DFT results

- Ni2Al3 (P-3m1), S migration by the interstitial mechanism, at rest S takes a site of Ni and pushes that atom out, in the slowest direction, along [001]: r2SCAN+rVV10 + harmonic transition-state theory on rescaled r2SCAN geometries and vibrations (remark: not checked against measurements; the lowest interstitial has a host atom off its site, which may take a high barrier to reach; in the undisturbed crystal it would dissolve less, bind to vacancies more strongly and perhaps move faster; one saddle of the network is mostly a move of host atoms, with an assumed prefactor; reaching this path from the most stable site may cost more) log10 of the diffusivity in m²/s (100 °C) -45.4, log10 of the diffusivity in m²/s (400 °C) -27.9, log10 of the diffusivity in m²/s (800 °C) -19.8, activation energy of diffusion (Arrhenius slope at 400 °C) 2.91 eV, log10 of the diffusion prefactor D0 in m²/s (400 °C) -6.1
- additional He atom in a-TiN, ensemble average over cells, tunneling effects ignored: RPBE + harmonic transition-state theory on rescaled r2SCAN geometries and vibrations (remark: not checked against measurements; for H in metallic glasses such barriers are mostly above the measured ones; a learned potential made the glass; may be off by several orders of magnitude) log10 of the diffusivity in m²/s (25 °C) -41.8, log10 of the diffusivity in m²/s (100 °C) -34.8, log10 of the diffusivity in m²/s (400 °C) -22.3
- TiAlN2 (I41/amd), Cl migration by the interstitial mechanism, at rest Cl takes a site of N and pushes that atom out, in the slowest direction, along [001]: PBEsol + harmonic transition-state theory on rescaled r2SCAN geometries and vibrations (remark: not checked against measurements; the small cell strains the interstitial, raising its energy; the small cell strains the saddle, raising its energy; a lower path may have been missed; most of the impurity would be trapped at vacancies, so a measured diffusivity would be lower) log10 of the diffusivity in m²/s (100 °C) -60.4, log10 of the diffusivity in m²/s (400 °C) -36.5, log10 of the diffusivity in m²/s (800 °C) -25.4, activation energy of diffusion (Arrhenius slope at 400 °C) 3.97 eV, log10 of the diffusion prefactor D0 in m²/s (400 °C) -6.8
- cubic Ni (Fm3̄m), diffusion of interstitial P, ferromagnetic state: PBEsol + harmonic transition-state theory on rescaled RPBE geometries and vibrations (remark: not checked against measurements; most of the impurity would be trapped at vacancies, so a measured diffusivity would be lower) log10 of the diffusivity in m²/s (100 °C) -20.0, log10 of the diffusivity in m²/s (400 °C) -13.6, log10 of the diffusivity in m²/s (800 °C) -10.6, activation energy of diffusion (Arrhenius slope at 400 °C) 1.07 eV, log10 of the diffusion prefactor D0 in m²/s (400 °C) -5.5
- tetragonal Ta₄N₅ (I4/m), diffusion of interstitial B, parallel to [001], where diffusion is fastest: r2SCAN+rVV10 + harmonic transition-state theory on rescaled r2SCAN geometries and vibrations (remark: not checked against measurements; the barrier for three-dimensional diffusion is at rougher settings; one hop wasn't confirmed by a DFT saddle, so a barrier may be higher; a lower path may have been missed; most of the impurity would be trapped at vacancies, so a measured diffusivity would be lower) log10 of the diffusivity in m²/s (100 °C) -37.3, log10 of the diffusivity in m²/s (400 °C) -23.3, log10 of the diffusivity in m²/s (800 °C) -16.9, activation energy of diffusion (Arrhenius slope at 400 °C) 2.32 eV, log10 of the diffusion prefactor D0 in m²/s (400 °C) -6.0
- tetragonal Ta (P4₂/mnm), diffusion of interstitial C, direction of lowest diffusivity, approximately isotropic: r2SCAN+rVV10 + harmonic transition-state theory on rescaled r2SCAN geometries and vibrations (remark: the same calculation in r2SCAN missed its lab check on diffusivities) log10 of the diffusivity in m²/s (100 °C) -20.2, log10 of the diffusivity in m²/s (400 °C) -13.8, log10 of the diffusivity in m²/s (800 °C) -11.0, activation energy of diffusion (Arrhenius slope at 400 °C) 1.03 eV, log10 of the diffusion prefactor D0 in m²/s (400 °C) -6.1
- Ru2Al3 (I4/mmm), C migration by the interstitial mechanism, in the fastest direction, along [001]: PBEsol + harmonic transition-state theory on rescaled r2SCAN geometries and vibrations (remark: not checked against measurements) log10 of the diffusivity in m²/s (100 °C) -31.2, log10 of the diffusivity in m²/s (400 °C) -19.7, log10 of the diffusivity in m²/s (800 °C) -14.4, activation energy of diffusion (Arrhenius slope at 400 °C) 1.90 eV, log10 of the diffusion prefactor D0 in m²/s (400 °C) -5.5
- additional Ar atom in a-Ta₃₆Si₁₄N₅₀, ensemble average over cells, tunneling effects ignored: RPBE + harmonic transition-state theory on rescaled r2SCAN geometries and vibrations (remark: not checked against measurements; one hop may have a higher saddle; mostly host atoms move at a saddle, so the prefactor is poor; the glass itself settled at a site, which makes this unsure; the chain of hops may not join up in DFT; leaves out a cell with no converged saddle; for H in metallic glasses such barriers are mostly above the measured ones; a learned potential made the glass; may be off by several orders of magnitude) log10 of the diffusivity in m²/s (25 °C) -83.3, log10 of the diffusivity in m²/s (100 °C) -68.0, log10 of the diffusivity in m²/s (400 °C) -40.7
- additional O atom in a-Ta₃₉Al₁₄N₄₇, ensemble average over cells, tunneling effects ignored: r2SCAN + harmonic transition-state theory (remark: not checked against measurements; a most stable site has a host atom moved to another place, and a lower one may have been missed; a lower path may have been missed; an unconverged hop may be higher; the glass itself settled at a site, which makes this unsure; for H in metallic glasses such barriers are mostly above the measured ones; a learned potential made the glass; may be off by several orders of magnitude) log10 of the diffusivity in m²/s (25 °C) -51.3, log10 of the diffusivity in m²/s (100 °C) -42.3, log10 of the diffusivity in m²/s (400 °C) -26.3
- trigonal Ta₂C (P3̄m1), diffusion of interstitial B, along the fastest diffusion direction, in the (001) plane: PBEsol + harmonic transition-state theory on rescaled r2SCAN geometries and vibrations (remark: not checked against measurements; one saddle of the network is mostly a move of host atoms, with an assumed prefactor; a lower path may have been missed) log10 of the diffusivity in m²/s (100 °C) -58.2, log10 of the diffusivity in m²/s (400 °C) -34.8, log10 of the diffusivity in m²/s (800 °C) -24.0, activation energy of diffusion (Arrhenius slope at 400 °C) 3.88 eV, log10 of the diffusion prefactor D0 in m²/s (400 °C) -5.7
- tetragonal TiAl (P4/mmm), diffusion of interstitial Ar, along the fastest diffusion direction, in the (001) plane: r2SCAN + harmonic transition-state theory (remark: not checked against measurements; run without spin, though r2SCAN would give the crystal moments; most of the impurity would be trapped at vacancies, so a measured diffusivity would be lower; reaching this path from the most stable site may cost more) log10 of the diffusivity in m²/s (100 °C) -22.3, log10 of the diffusivity in m²/s (400 °C) -15.2, log10 of the diffusivity in m²/s (800 °C) -11.8, activation energy of diffusion (Arrhenius slope at 400 °C) 1.20 eV, log10 of the diffusion prefactor D0 in m²/s (400 °C) -6.2
- Ti2AlN (P63/mmc), Cl migration by the interstitial mechanism, in the slowest direction, along [001]: r2SCAN + harmonic transition-state theory (remark: not checked against measurements; one saddle of the network is mostly a move of host atoms, with an assumed prefactor; most of the impurity would be trapped at vacancies, so a measured diffusivity would be lower) log10 of the diffusivity in m²/s (100 °C) -75.3, log10 of the diffusivity in m²/s (400 °C) -44.2, log10 of the diffusivity in m²/s (800 °C) -29.8, activation energy of diffusion (Arrhenius slope at 400 °C) 5.17 eV, log10 of the diffusion prefactor D0 in m²/s (400 °C) -5.5